Simulation summary

1. amorphous Ga-Zn oxide (Ga:Zn = 2:1), O atom (bonded to 1 Ga and 2 Zn; 3.26 Å from the defect) at an O vacancy holding one H (charge +1; as H on metal; the missing O was bonded to 3 Ga; nearest metals Ga at 1.6 Å, Ga at 2.7 Å, Ga at 3.2 Å, Ga at 3.4 Å and Zn at 3.4 Å): HSE06 on r²SCAN geometries (remark: such values missed their lab check; a learned potential made the glass) ¹⁷O NMR quadrupolar coupling parameter C_Q 4.59 MHz
2. reaction SiCH3* + H* → CH4* + Si* on Si-terminated tetragonal MoSi2(112) precovered with 14.5 O per nm², in-plane cell area 1.24 nm²: r²SCAN+rVV10//rev-vdW-DF2 (remark: not checked against measurements; the surface itself rearranges; the layer rearranges into a higher form than its reference, and a lower one may exist; the layer has a lower arrangement that the search missed; may include a further rebuilding of the surface) surface reaction energy ΔE, each adsorbate in its own cell 0.13 eV
3. gaseous ZrF2Cl, name: chlorodifluorozirconium: binary-encounter-Bethe (BEB) theory on G0W0 levels//ωB97X-D3(BJ) (remark: not checked against measurements) maximum total EI cross section 9.96 Å², energy of the electron-impact ionisation cross-section maximum 84 eV
4. a Ge vacancy near the interface of GeO2 on Ge(001), 0.1 Å into the amorphous GeO2 from interface 2, at a site bonded to 1 Ge + 3 O: HISS (remark: one site in one model; the defect moves or rebonds away from this site; includes a wider rearrangement of the stack; the same calculation in HSE06 missed its lab check) effective electron correlation energy, U_eff, of the defect in charge state -1 -1.69 eV
5. Ge-Ge bond cleavage in GeH₂(GeH₃)-GeH₃ (a cluster model of germanium) by HF₂⁻ in aqueous solution, 4 more waters included explicitly, 1 mol dm⁻³ etchant, proceeds directly with no adduct: ωB97M-V/SMD//B3LYP-D4 (remark: this method missed its lab check; no saddle was found, so a constrained structure stands in for it) ΔG‡ of the first step (concerted Ge–F formation and Ge–Ge cleavage) measured from the separated reactants at 25 °C 143.0 kJ/mol
6. orthorhombic Pca2_1 ZrO₂:Ca (3.12% of cation sites) with compensating vacancies on 1.56% and additional uncompensated vacancies on 3.12% of the O sites, σ = 0, single SQS configuration, Zr₃₁CaO₆₁: HSE06 on r²SCAN+rVV10 geometries (remark: not checked against measurements) calculated bandgap (counting any defect levels) 2.1 eV
7. aqueous species Zn(C₅H₁₀NO₂S)(H₂O)₃⁺, octahedral, singlet, ligand bound by 1 amine N, 1 carboxyl O and 1 thioether S; ligand, in any protonation state: L-methioninate: B3LYP-D4/C-PCM with no outer waters bond length r(O-H) at the H bearing the most positive charge 0.971 angstrom, vibrational zero-point energy 603.9 kJ/mol, number of atoms coordinated to Zn 6
8. O-site N dopant in amorphous InGaZnO (In/Ga/Zn = 1/2/1), averaged over sites: HISS (remark: a learned potential made the glass; not checked against measurements, and a related check on crystals missed; a single hole may be bound too weakly) effective electron–electron correlation energy U 0.35 eV
9. the product complex of the gas-phase protolysis Ta(N(CH3)2)5 + CH3OH → Ta(N(CH3)2)4(CH3O) + HN(CH3)2, singlet: PBE0-D3(BJ)//ωB97X-D3(BJ) (remark: not checked against measurements) enthalpy relative to the separated reactants at 298 K -106.0 kJ/mol
10. hydroxylated α-Al₂O₃(0001) surface with 15.3 bridging OH groups per nm², F atom (in HF, which has no bond to the surface; bonded to H; accepting an H bond from O, donating an H bond to O) of reacted atomic F (turned into HF (with H from the slab, with no bond to the surface)), coverage = 0.73/nm2: r²SCAN ΔSCF on r²SCAN+rVV10 geometries (remark: not checked against measurements; other products may be lower) F 1s binding energy minus that of F bonded to H in gaseous HF -4.62 eV, ΔBE_initial(F 1s) vs. F bonded to H in HF(g) -2.18 eV, final-state relaxation contribution to the F 1s chemical shift from fluorine bonded to hydrogen in the free HF molecule -2.44 eV
11. MgZnSe2 (P-4m2), Mn on Mg's site, an ordered alloy, in the growth that favours it most, with chemical potentials relative to the elements of -1.79 eV for Mn and -2.75 eV for Mg: r²SCAN+rVV10 with HSE06 band edges (remark: the defect may not keep this charge in a larger cell; not checked against measurements) defect formation energy of the +2 charge state for EF at the valence band edge -0.20 eV, defect formation energy of the -1 charge state for EF at the valence band edge 3.94 eV
12. shorted parallel-plate capacitor made of (0001)-oriented WZ AlN and (111)-oriented, titanium-terminated TiN electrodes, 8 cation planes thick, rock-salt TiN strained to fit the film, abrupt single-domain model, with 2/3 N added for each outermost cation at its top interface, polarized toward the top interface: spin-polarized r²SCAN+rVV10 on geometries relaxed without spin (remark: not checked against measurements; includes any change in the interface's reconstruction) ΔE(stoichiometric → N-rich interface), with N taken from N₂ at 0 K, uncorrected -2.84 eV per N added